HSE06 gives Tc on Zr's site in monoclinic ZrO2 (space group P21/c) (charge +1, spin 1, about C1 symmetry, nucleus: O with 1 Tc at 1.92 Å and 2 Zr at 2.16 to 2.23 Å, 1.92 Å from the atom with the most spin) a ¹⁷O principal hyperfine coupling constant (smallest in magnitude) of -2.09 MHz, a principal component of A(¹⁷O) with the second-largest magnitude of 3.18 MHz, an oxygen-17 hyperfine interaction tensor eigenvalue farthest from zero of -15.6 MHz and a core spin-polarisation contribution to A_iso(¹⁷O) of 4.43 MHz. LAK on r2SCAN geometries predicts that an O atom (bonded to 1 Ga and 3 Zn; 3.16 Å from the defect) at an O vacancy holding one H (charge +1; as H on metal; the missing O was bonded to 1 In and 2 Zn; nearest metals Zn at 1.8 Å, In at 2.0 Å, Zn at 2.6 Å, Zn at 3.4 Å and Zn at 3.4 Å) in amorphous InGaZnO_x (In/Ga/Zn molar ratio 2/1/3) (remark: such values missed their lab check; a learned potential made the glass) has a ¹⁷O C_Q of -2.49 MHz. r2SCAN+rVV10//rev-vdW-DF2 gives Hf(NH2)I4* → Hf(NH2)I3* + I* on Hf/N-terminated HfN(100) (remark: the same calculation in rev-vdW-DF2 missed its lab check) an activation barrier relative to the adsorbed reactant of 0.25 eV. PBEsol ΔSCF on r2SCAN+rVV10 geometries gives a surface Hf atom (bonded to 3 O and 4 F, and to O of the adsorbate; 2.2 Å below the adsorbate-free surface's top heavy atom) beside intact adsorbed O3 on fluorinated m-HfO2(-111) at a coverage of 18.3 F atoms nm⁻² (coverage 0.76 per nm²) (remark: its lab check passed, but had no case like this; the surface is metastable, as it has a lower form; its calibration, in a metal, may not carry over; less sure for a transition metal in a compound) a binding energy Eb of the hafnium 4f7/2 level with respect to the vacuum level of the surface without adsorbates (calibrated to one measured line) of 24.31 eV. r2SCAN gives an additional silver atom in the amorphous Ga2O3 matrix (charge +1, mean over cells) (remark: a learned potential made the glass) a Bader charge of silver (Ag) at the beginning of the diffusion hop of 0.66 e, a net spin moment at the initial site of the migration path of 0.0 μ_B, a first-neighbor distance of Ag at the starting point of the migration path of 2.23 Å and a deformation energy of the glass, initial site of the hop of 0.45 eV. PBEsol predicts that the band of the symmetric N-C stretch of CH3 bonded to N (mixed with the rock of CH3 bonded to N; the higher in wavenumber of 2 such; one mode per cell) at the reacting site after the step SiMe2(NMe2)2 → SiMe2(NMe2)* + NMe2* on α-Al2O3(0001) surface without adsorbates (1.4 nm² cell) (remark: other bonds also changed, which the equation doesn't show; the product may have lower forms) has a mean length of the bonds involved in the stretch of 1.441 Å. PBEsol on r2SCAN geometries predicts that a manganese-on-molybdenum substitution in Mo3Al (space group Pm-3n) (rich limits set by the pure elements or spontaneous vacancies, ignoring other compounds) (remark: not checked against measurements) has a solution energy of Mn under Mo-rich conditions, relative to bulk Mn of 0.61 eV and a solution energy of Mn under Al-rich conditions, relative to bulk Mn of 0.29 eV. r2SCAN gives a titanium-on-indium substitution adjacent to an indium vacancy in bixbyite In2O3 (on the In site with 6 O neighbours at a mean 2.18 Å and the In site with 6 O neighbours at a mean 2.19 Å, net spin 1 μB at charge -1 and 0 μB at charge -2, in a metastable form at charge -1) (remark: one charge is never the lowest (negative U); the host also self-traps holes; such barriers missed their lab check, and real ones can be far lower) a Marcus barrier for hole capture in charge state -2 of 0.02 eV. G0W0@ωB97X-D3(BJ)//ωB97X-D3(BJ) predicts that gaseous Si(SiH3)3 (name: tris(silyl)silicon) (remark: not checked against measurements) has a negative of the energy of occupied level 1 relative to vacuum, counted from the highest, degenerate levels grouped of 8.1 eV, a negative of the energy of occupied level 2 relative to vacuum, counted from the highest, degenerate levels grouped of 10.1 eV, a negative of the energy of occupied level 3 relative to vacuum, counted from the highest, degenerate levels grouped of 10.3 eV, a negative of the energy of occupied level 4 relative to vacuum, counted from the highest, degenerate levels grouped of 12.6 eV, a negative of the energy of occupied level 5 relative to vacuum, counted from the highest, degenerate levels grouped of 12.9 eV and a negative of the energy of occupied level 6 relative to vacuum, counted from the highest, degenerate levels grouped of 14.6 eV. HSE06 gives a lanthanum-on-zirconium substitution adjacent to an yttrium-on-zirconium substitution in zircon-type ZrSiO4 (charge 0, spin 1, about C1 symmetry, nucleus: O with 1 Si at 1.65 Å and 2 Zr at 2.18 to 2.30 Å, 2.27 Å from the atom with the most spin) (remark: the defect's images may have set the spin's place) a p-projected spin magnetization within the atom's PAW sphere of 0.264 electrons. r2SCAN + Kubo-Greenwood on PBEsol geometries gives Ni45Al30O25 in amorphous form (melt-quenched, begun with parallel moments, atoms at rest) (remark: the same calculation in PBEsol missed its lab check on glasses; its elements have begun to separate, so it may depend on the cell's size; this functional tends to overestimate metals' moments; a learned potential made the glass) a spin-resolved residual resistivity, spin parallel to the initial moments of 380 μΩ·cm and a spin-resolved residual resistivity, spin antiparallel to the initial moments of 580 μΩ·cm. r2SCAN+rVV10 on rescaled r2SCAN geometries predicts that B trapped at a vacancy in Nb (space group Im-3m) (vacancies in equilibrium, under 1 bar each of B2H6 and H2, if no compound forms) (remark: not checked against measurements; beyond the dilute limit, so only a formal value) has a log10 of the boron solubility (atoms per host atom) at 400 °C of -1.4 and a log10 of the boron solubility (atoms per host atom) at 800 °C of 2.1. collision theory for hard spheres 5 Å across gives the gas-phase insertion Ti(CH3)2Cp2 + SiH2 → Ti(SiH2CH3)(CH3)Cp2 (remark: not checked against measurements; no saddle was found, and the real rate may be far lower; may be far slower at low pressure; a second search found a slower path, over a saddle) an upper limit to log₁₀ k at 100 °C (high-pressure limit, k in cm³ molecule⁻¹ s⁻¹) of -9.4, an upper limit to log₁₀ k at 200 °C (high-pressure limit, k in cm³ molecule⁻¹ s⁻¹) of -9.3, an upper limit to log₁₀ k at 300 °C (high-pressure limit, k in cm³ molecule⁻¹ s⁻¹) of -9.3 and an upper limit to log₁₀ k at 400 °C (high-pressure limit, k in cm³ molecule⁻¹ s⁻¹) of -9.2. r2SCAN+rVV10 predicts that a free-standing (111) film of 6 cation layers cut from monoclinic (P21/c) Hf0.5Zr0.5O2 (Hf and Zr in alternate planes, bare, doped with 1 Sr for Hf and 1 O vacancy per 49 Å² cell, dopants in the middle layers) (remark: not checked against measurements) has a dissolution energy of rocksalt SrO with displaced host cations forming monoclinic HfO2 of 1.506 eV per Sr and an absolute change on doping in the vacuum-level difference between the two faces of 0.35 eV. r2SCAN+rVV10 predicts that one triplet O2 molecule in vitreous GeSe2 (at one cell's bottleneck, in a ring of 10 Ge and 10 Se atoms, centred 2.5 Å from the nearest atom of the undisturbed glass, closest contact O to Se 2.89 Å) (remark: a learned potential made the glass; the search can miss sites where the gas takes an electron or reacts; the top is approximate, as no saddle converged) has a hop distance over the barrier of 6.4 Å, a largest net atomic displacement in the glass network on barrier crossing of 0.2 Å, a saddle-point energy of that single hop relative to its higher-energy endpoint (lower-precision settings) of 0.44 eV and a single-jump Ea from the more stable side (coarser settings) of 0.48 eV. HSE06 predicts that a calcium-on-gallium substitution adjacent to the hydrogen interstitial in beta-Ga2O3 (space group C2/m) (in its lowest form at each charge) (remark: the supercell may bias an open shell's anisotropy; not checked against measurements) has a minimum eigenvalue of the elastic dipole tensor P(q = +1), electron chemical potential at the VBM (positive for a defect that expands the host) of 10.0 eV, a middle principal elastic dipole moment at charge +1, Fermi level at VBM (sign convention: positive expands the crystal) of 17.7 eV and a largest eigenvalue of the defect force-dipole tensor at charge +1, with the Fermi level at the valence band edge (positive when the defect expands the lattice) of 19.6 eV. HISS gives a nitrogen-on-oxygen substitution adjacent to the hydrogen interstitial in InGaZnO4 (space group P2/m) (with its cations ordered, on the O site with 2 Ga + 2 Zn neighbours at a mean 2.03 Å, net spin 1 μB at charge +1 and 0 μB at charge 0, in a metastable form at charge 0) (remark: one charge is never the lowest (negative U); the pair isn't bound at some charges; such values missed their lab check) a vertical photoluminescence energy for electron capture at charge +1 of 0.49 eV, a vertical defect-to-conduction-band transition energy, initial charge 0 of 3.32 eV, a vertical emission energy for radiative capture of a hole by the defect in charge state 0 of 0.73 eV and a vertical absorption energy for exciting a valence band electron to the defect at charge +1 of 3.55 eV. rev-vdW-DF2 predicts that BH2 on N(CH3)2-precovered Mo(321) (3.6 N(CH3)2/nm²) (1.11 nm² cell) (remark: the layer rearranges into a higher form than its reference, and a lower one may exist) has a smallest bond length between B of the adsorbate and Mo of the surface of 2.27 Å, a smallest bond length between H of the adsorbate and Mo of the surface of 1.93 Å and a max. B-H bond length (adsorbate) of 1.31 Å. r2SCAN+rVV10 gives a C atom (bonded to 3 C) of intact adsorbed Ru(EtCp)2 on clean Ge(100)-p(2×2) with buckled dimers (coverage 0.78 per nm²) (remark: partly dissociated, with a bond stretched by over 18%) a lower end of the C–C bond-length range of 1.41 Å, a d_max(C–C) of 1.49 Å and a vertical offset Δz from the highest non-H atom of the pre-adsorption surface of 1.6 Å. rev-vdW-DF2 gives the band of the C-H stretch of CH3 bonded to N (mixed with the antisymmetric C-H stretch of CH3 bonded to N; the 2nd highest in wavenumber of 4 such; 2 modes per cell) at the reacting site after the step Hf(NMe2)4 → Hf(NMe2)3* + NMe2* on Ru(0001) + 1/4 ML O (hcp hollows, 2×2) (1.0 nm² cell) (remark: not checked against measurements; the product may have lower forms) an out-of-plane IR intensity per cell of 25 km/mol. r2SCAN predicts that cobalt on Si sites in the tetragonal MoSi2(110) / Ti-terminated TiN(111) coincidence interface (one solute atom per 0.71 nm², matched at 4:9 surface cells, rotated by 0.1°, TiN strained by 0.9% and 0.6%) (remark: this method missed its lab check; an idealized interface, with no sites tried inside the TiN; the conductor would break within itself first) has a Rice-Wang embrittlement energy per solute atom, signed negative for embrittlers and positive for cohesion enhancers, solute ending up on the TiN fracture surface of 0.76 eV and a shift in the work of separation per unit interface area due to segregation, for cleavage leaving the solute on TiN of 0.17 J/m2. r2SCAN gives a •N≡Ga3 center near the SiO2 interface with polar GaN surfaces (0.9 Å into the GaN from interface 2, the N face, (000-1), of GaN against SiO2, total charge 0, reaction: N-H → bare N + H on a nearby anion) (remark: one path at one site in one model; not checked against measurements) a ΔE‡ (forward) of 1.09 eV. r2SCAN gives cleavage along the (100) plane of Cu3Pt (space group Pm-3m) (L12 structure, cut between atomic planes 1.84 Å apart, with Cu and Pt outermost on one side and Cu on the other) (remark: not checked against measurements) a work of cleavage into two relaxed (1×1) surfaces of 3.80 J/m2, an unrelaxed cleavage energy (total for both faces) of 3.83 J/m2, an ideal cleavage strength (rigid separation) of 26.0 GPa, an opening displacement at peak traction of 0.6 Å and a rigid separation energy per cut bond of 0.41 eV. LDA predicts that α-In2Se3-type AlInTe3 QL, atomic order Te-Al-Te-In-Te (bottom first) (the polar form is the one with its fourfold metal below, in a form with sixfold metals and the middle anion off-centre, on its own relaxed lattice) (remark: not checked against measurements; the gap closes away from the polar form, so it's sensitive to the k-mesh) has a relative energy (polar phase set to zero) of -41.13 meV per 5-atom cell.